DFT results

compound, symmetry, case, theory, result
CoZnSiO4, Imma, -, DFT-PBEsol, a-axis lattice constant 5.615 Å; lattice parameter b 5.760 Å; c lattice constant 8.414 Å; density 5.282 g cm⁻³; average nearest-neighbor distance 1.851 Å; d_min(Co–first shell) 1.933 Å
Sn2CSi, P3m1, -1.2% uniaxial strain along [0001], DFT-PBE, a-axis lattice constant 3.923 Å; c lattice constant 6.521 Å; density 5.303 g cm⁻³; average nearest-neighbor distance 2.322 Å; d_min(Si–first shell) 2.509 Å; maximum first-shell bond length around silicon 2.607 Å
CoPdNi2, Pmm2, (010) plane strained biaxially by -2.4%, DFT-PBEsol, a-axis lattice constant 2.500 Å; lattice parameter b 4.172 Å; c lattice constant 4.323 Å; density 10.42 g cm⁻³; average nearest-neighbor distance 2.463 Å; d_min(Ni–first shell) 2.430 Å
TbFe4C4, P4_2/nmc, -, DFT-PBE, a-axis lattice constant 4.864 Å; c lattice constant 6.922 Å